DFT results

Q: What does r2SCAN+U give for Gd2FeSbO7 in Imma?
A: The electron effective mass me* along the c direction is 3.1 mₑ, the me* along b is 3.9 mₑ and the me*[100] is 4.1 mₑ.